{"compound": "V6Cr6Ge3Si", "space_group": "Pa-3", "method": "r²SCAN", "heat of formation [eV atom⁻¹]": -0.27}
{"compound": "SnP", "space_group": "Cmcm", "measured": "SnP (hexagonal): density 4.98 g/cm³ (298 K)", "method": "r²SCAN", "volumetric mass density [g/cc]": 5.39, "E_coh per atom [eV atom⁻¹]": 3.21, "density of states at the Fermi level [per eV per atom]": 0.331}
{"compound": "SrLa3LuSi3O13", "space_group": "P21", "system": "temperature: 300", "method": "HSE06", "κL along c at room temperature (HSE06, phonon BTE) [W m-1 K-1]": 1.53}
{"compound": "InPb", "space_group": "I4_1md", "method": "r²SCAN", "hyperbolic bandwidth [eV]": 0.00, "C* value in CIELAB colour space": 2, "color coordinate L*": 93, "a* (redness/greenness)": -1, "b* color value (+ yellow, − blue)": -1, "minimum ħω_p over polarizations [eV]": 6.15}
{"compound": "O3PTl", "space_group": "P-42_1c", "method": "r²SCAN", "volumetric mass density [g/cc]": 5.83, "E_hull (compound itself excluded from the hull) [meV per atom]": -102, "E_coh per atom [eV atom⁻¹]": 4.78}
{"compound": "O26Sn4Ti9", "space_group": "C2/m", "system": "gap: HSE06, wavelength: 589, thickness: 500", "method": "r2SCAN with independent particles and HSE06's gap, at long wavelengths", "static refractive index in the independent-particle approximation": 2.15, "IPA birefringence Δn(0) in the static limit": 0.269}
{"compound": "CaPt3O6", "space_group": "Cmmm", "system": "gap: HSE06, wavelength: 193, period: 100, width: 30, height: 150", "method": "Meep, on r2SCAN with the gap of HSE06", "WGP extinction ratio at λ = 193 nm [dB]": 35.6, "wire-grid pass-axis transmission (193 nm) [%]": 27}
{"compound": "CdSb4Zn", "space_group": "F222", "system": "(100) slab", "method": "r2SCAN+rVV10", "E_surf [J m⁻²]": 0.42}